When orthorhombic CuP₂Se (Pbca) is calculated with r²SCAN+rVV10, the Bader partial charge averaged over Cu sites is 0.38 e, the Bader partial charge averaged over P sites is 0.01 e and the Bader partial charge averaged over Se sites is -0.40 e.
We ran r²SCAN+rVV10 on triclinic C₁₀H₁₄B₂Cl₄N₂O₄Pd (P1̄) and found that its Bader partial charge averaged over N sites is -1.37 e, its Bader partial charge averaged over H sites is 0.33 e, its Bader partial charge averaged over Pd sites is 0.65 e, its Bader partial charge averaged over B sites is 2.31 e, its Bader partial charge averaged over C sites is 0.07 e and its Bader partial charge averaged over O sites is -1.42 e.
We ran r²SCAN on rhombohedral Na₄CrRh₃S₈ (R3̄m) and found that its Bader partial charge averaged over Na sites is 0.86 e, its Bader partial charge averaged over Cr sites is 1.41 e, its Bader partial charge averaged over Rh sites is 0.63 e and its Bader partial charge averaged over S sites is -0.84 e.
We ran r²SCAN on orthorhombic La₂ZrCu (Cmmm) and found that its Bader partial charge averaged over La sites is 0.42 e, its Bader partial charge averaged over Zr sites is 0.58 e and its Bader partial charge averaged over Cu sites is -1.42 e.
When triclinic Na₄PuO₄(OH)₃·2H₂O (P1̄) is calculated with r²SCAN+U, the Bader partial charge averaged over Na sites is 0.89 e, the Bader partial charge averaged over Pu sites is 2.75 e, the Bader partial charge averaged over O sites is -1.17 e and the Bader partial charge averaged over H sites is 0.60 e.
When tetragonal Ho₇Co₄InGe₁₂ (P4/m) is calculated with r²SCAN, the Bader partial charge averaged over Ho sites is 1.53 e, the Bader partial charge averaged over Co sites is -0.50 e, the Bader partial charge averaged over In sites is -0.48 e and the Bader partial charge averaged over Ge sites is -0.69 e.
We ran r²SCAN on tetragonal ZrTi₂In₄ (I4/mmm) and found that its Bader partial charge averaged over Zr sites is 1.26 e, its Bader partial charge averaged over Ti sites is 0.98 e and its Bader partial charge averaged over In sites is -0.81 e.
We ran r²SCAN on monoclinic Cr₄P₃ (C2/m) and found that its Bader partial charge averaged over Cr sites is 0.92 e and its Bader partial charge averaged over P sites is -1.23 e.
We ran r²SCAN on monoclinic Sr₂(Cl₂)(SeO₄)₂ (C2/m) and found that its Bader partial charge averaged over Sr sites is 1.72 e, its Bader partial charge averaged over Se sites is 3.01 e, its Bader partial charge averaged over Cl sites is 0.00 e and its Bader partial charge averaged over O sites is -1.18 e.
We ran r²SCAN on hexagonal Co₂Pd₆Cu (P6̄m2) and found that its Bader partial charge averaged over Co sites is 0.42 e, its Bader partial charge averaged over Pd sites is -0.18 e and its Bader partial charge averaged over Cu sites is 0.23 e.
When hexagonal Y₆AlBi₂ (P6̄2m) is calculated with r²SCAN+rVV10, the Bader partial charge averaged over Y sites is 1.18 e, the Bader partial charge averaged over Al sites is -2.74 e and the Bader partial charge averaged over Bi sites is -2.16 e.
We ran r²SCAN+rVV10 on monoclinic MgGa₂Cl₆ (C2/c) and found that its Bader partial charge averaged over Mg sites is 1.73 e, its Bader partial charge averaged over Ga sites is 1.13 e and its Bader partial charge averaged over Cl sites is -0.67 e.
We ran r²SCAN on As3P (Pmm2) and found that its Bader partial charge averaged over As sites is 0.07 e and its Bader partial charge averaged over P sites is -0.22 e.
We ran r²SCAN on Li2Sr2Al(PO4)3 (P21/c) and found that its Bader partial charge averaged over Li sites is 0.91 e, its Bader partial charge averaged over Sr sites is 1.69 e, its Bader partial charge averaged over Al sites is 2.63 e, its Bader partial charge averaged over P sites is 3.88 e and its Bader partial charge averaged over O sites is -1.62 e.
When tetragonal ZrNbMo (I4mm) is calculated with r²SCAN, the Bader partial charge averaged over Zr sites is 0.96 e, the Bader partial charge averaged over Nb sites is 0.01 e and the Bader partial charge averaged over Mo sites is -0.97 e.
We ran r²SCAN+U on trigonal CsPuSnCl₆ (P312) and found that its Bader partial charge averaged over Cs sites is 0.91 e, its Bader partial charge averaged over Pu sites is 2.06 e, its Bader partial charge averaged over Sn sites is 1.36 e and its Bader partial charge averaged over Cl sites is -0.72 e.
When Cu10Ge3 (P63) is calculated with r²SCAN, the Bader partial charge averaged over Cu sites is 0.04 e and the Bader partial charge averaged over Ge sites is -0.13 e.
We ran r²SCAN on Y2NiSn4 (Amm2) and found that its Bader partial charge averaged over Y sites is 1.61 e, its Bader partial charge averaged over Ni sites is -0.68 e and its Bader partial charge averaged over Sn sites is -0.64 e.
We ran r²SCAN on Pd3SbO8 (R-3m) and found that its Bader partial charge averaged over Pd sites is 1.41 e, its Bader partial charge averaged over Sb sites is 2.92 e and its Bader partial charge averaged over O sites is -0.89 e.
When monoclinic VPd₃Au₂ (C2/m) is calculated with r²SCAN, the Bader partial charge averaged over V sites is 1.13 e, the Bader partial charge averaged over Pd sites is -0.22 e and the Bader partial charge averaged over Au sites is -0.24 e.
We ran r²SCAN on tetragonal La₅AuIn₄ (P4/mmm) and found that its Bader partial charge averaged over La sites is 1.24 e, its Bader partial charge averaged over Au sites is -1.48 e and its Bader partial charge averaged over In sites is -1.18 e.
When K2Pb2SeS2 (C2/m) is calculated with r²SCAN+rVV10, the Bader partial charge averaged over K sites is 0.81 e, the Bader partial charge averaged over Pb sites is 0.87 e, the Bader partial charge averaged over Se sites is -1.17 e and the Bader partial charge averaged over S sites is -1.09 e.
We ran r²SCAN on NdBe13 (Fm-3c) and found that its Bader partial charge averaged over Nd sites is 1.39 e and its Bader partial charge averaged over Be sites is -0.11 e.
We ran r²SCAN+rVV10 on PaPuCl5 (P21/m) and found that its Bader partial charge averaged over Pa sites is 1.91 e, its Bader partial charge averaged over Pu sites is 1.68 e and its Bader partial charge averaged over Cl sites is -0.72 e.
We ran r²SCAN on triclinic SrCu(HF₂)F₄ (P1̄) and found that its Bader partial charge averaged over Sr sites is 1.77 e, its Bader partial charge averaged over Cu sites is 1.59 e, its Bader partial charge averaged over H sites is 0.74 e and its Bader partial charge averaged over F sites is -0.68 e.
When monoclinic Fe₂TcCl₈ (C2/m) is calculated with r²SCAN+U+rVV10, the Bader partial charge averaged over Fe sites is 1.33 e, the Bader partial charge averaged over Tc sites is 1.68 e and the Bader partial charge averaged over Cl sites is -0.54 e.
We ran r²SCAN on cubic YZrAl₄ (F4̄3m) and found that its Bader partial charge averaged over Y sites is 1.39 e, its Bader partial charge averaged over Zr sites is 0.95 e and its Bader partial charge averaged over Al sites is -0.58 e.
When monoclinic Ba₂Ir₂Sn₂N (C2/m) is calculated with r²SCAN, the Bader partial charge averaged over Ba sites is 1.32 e, the Bader partial charge averaged over Ir sites is -0.83 e, the Bader partial charge averaged over Sn sites is 0.09 e and the Bader partial charge averaged over N sites is -1.14 e.
When hexagonal MgAl₃ (P6₃/mmc) is calculated with r²SCAN, the Bader partial charge averaged over Mg sites is 1.56 e and the Bader partial charge averaged over Al sites is -0.52 e.
We ran r²SCAN on tetragonal Rh₂CrSi (I4/mmm) and found that its Bader partial charge averaged over Rh sites is -0.69 e, its Bader partial charge averaged over Cr sites is 0.99 e and its Bader partial charge averaged over Si sites is 0.38 e.
When Ca2Pt5Ga4 (Fmmm) is calculated with r²SCAN, the Bader partial charge averaged over Ca sites is 1.48 e, the Bader partial charge averaged over Pt sites is -1.00 e and the Bader partial charge averaged over Ga sites is 0.51 e.
When orthorhombic CeCo₅P₃ (Pnma) is calculated with r²SCAN, the Bader partial charge averaged over Ce sites is 1.49 e, the Bader partial charge averaged over Co sites is 0.13 e and the Bader partial charge averaged over P sites is -0.71 e.